- a free-standing (010) film of 6 cation layers cut from polar orthorhombic (Pca21) ZrO2, polar axis c, bare: LDA on r2SCAN+rVV10 geometries (remark: not checked against measurements) surface energy σ (mean of both faces) 1.93 J/m^2, E_rel (reference: bulk monoclinic P21/c) 578.2 meV per cation, energy of the parent bulk crystal relative to the bulk monoclinic (P21/c) phase 40.1 meV per cation, abs. face-to-face vacuum-level offset 0.00 eV
- free-standing (011) slab of nonpolar orthorhombic (Pbcn) Hf0.5Zr0.5O2 with 12 cation layers, Miller indices referred to a 4.9 × 5.7 × 5.2 Å cell, alternating Hf and Zr planes, clean surface: one-shot HSE06 on r2SCAN+rVV10 orbitals and geometries (remark: not checked against measurements) surface energy σ (mean of both faces) 1.60 J/m^2, E_rel (reference: bulk monoclinic P21/c) 399.3 meV per cation, energy of the parent bulk crystal relative to the bulk monoclinic (P21/c) phase 82.2 meV per cation